According to r2SCAN+rVV10//rev-vdW-DF2, the dissociation of adsorbed SiCl$_{2}$N(CH$_{3}$)$_{2}$ into adsorbed SiClN(CH$_{3}$)$_{2}$ and Cl on Si/Ti-terminated C54 TiSi$_{2}$(131) (a < b < c setting) (remark: the same calculation in rev-vdW-DF2 missed its lab check; a reactant or product has no intact minimum) has an activation energy from the adsorbed reactant of 0.06 eV. At the optB88-vdW//rev-vdW-DF2 level, the reaction Ru(CH2CHCHCH2)(PhEt)* → Ru(cyclo[C(CHCH3)CHCHCHCHCH])(CH2CHCHCH2)* + H* on Ru(10-11) (PhEt: ethylbenzene) (remark: the same calculation in rev-vdW-DF2 missed its lab check; the barrier may be far too high, as the path may not begin at the reactant's lowest pose) shows an activation energy from the adsorbed reactant of 0.81 eV and an apparent activation energy relative to the gas-phase reactant of -4.03 eV. According to r2SCAN+rVV10//rev-vdW-DF2, cyclo[C(CH$_{2}$CH$_{3}$)(SiI)CHCHCHCH]* to cyclo[C(CH$_{2}$CH$_{3}$)(Si)CHCHCHCH]* + I* over Ni-terminated δ-Ni$_{2}$Si(100) (axes b < a < c) (remark: the same calculation in rev-vdW-DF2 missed its lab check) has an activation energy from the adsorbed reactant of 0.14 eV. At the r2SCAN+rVV10//rev-vdW-DF2 level, the elementary step CCC* → C2* + C* on NbSi$_{2}$(10$\bar{1}$2) with Si termination (remark: the same calculation in rev-vdW-DF2 missed its lab check; the surface itself rearranges; the saddle has no imaginary mode on a rigid slab; the barrier may be too low, as DFT didn't follow the whole path) shows an activation energy from the adsorbed reactant of 2.19 eV. At the rev-vdW-DF2 level, the elementary step CH$_{2}$CH(CH)O* + * → CH$_{2}$CHO* + CH* on Ir(111) (remark: this method missed its lab check) shows an activation energy from the adsorbed reactant of 0.36 eV. According to optB88-vdW//rev-vdW-DF2, the reaction AlH(N(CH3)3)* → Al(N(CH3)3)* + H* on W(110) (remark: the same calculation in rev-vdW-DF2 missed its lab check) has an activation energy from the adsorbed reactant of 0.12 eV. At the r2SCAN+rVV10//rev-vdW-DF2 level, the reaction AlH2* → AlH* + H* on Rh(111) (remark: the same calculation in rev-vdW-DF2 missed its lab check; a bond is so stretched that an adsorbate may be little more than its pieces; the slab's lower magnetic state isn't used) shows an activation energy from the adsorbed reactant of 0.04 eV. At the rev-vdW-DF2 level, the reaction CH3CH2CH2* → CH3CHCH2* + H* on N-terminated ε-TaN(10-11) (remark: this method missed its lab check) shows an activation energy from the adsorbed reactant of 0.29 eV. According to r2SCAN+rVV10//rev-vdW-DF2, the bond scission of adsorbed SiF$_{2}$(CH$_{3}$)$_{2}$ that gives SiF(CH$_{3}$)$_{2}$* and F* on molybdenum (110) (remark: the same calculation in rev-vdW-DF2 missed its lab check) has an activation energy from the adsorbed reactant of 0.42 eV and an apparent activation energy relative to the gas-phase reactant of -0.16 eV. According to optB88-vdW//rev-vdW-DF2, the elementary step SiClI$_{2}$* + * → SiClI* + I* on TaSi$_{2}$(10$\bar{1}$2) with Si termination (remark: the same calculation in rev-vdW-DF2 missed its lab check) has an activation energy from the adsorbed reactant of 0.08 eV. According to optB88-vdW//rev-vdW-DF2, the reaction HN(CH3)2* → N(CH3)2* + H* on Al-terminated θ-CuAl2(001) (remark: the same calculation in rev-vdW-DF2 missed its lab check) has an activation energy from the adsorbed reactant of 0.88 eV and an apparent activation energy relative to the gas-phase reactant of -0.36 eV. According to optB88-vdW//rev-vdW-DF2, the reaction CpH* → (Cp)* + H* on Al-terminated Al3Ta(110) (remark: the same calculation in rev-vdW-DF2 missed its lab check) has an activation energy from the adsorbed reactant of 0.67 eV and an apparent activation energy relative to the gas-phase reactant of -0.29 eV.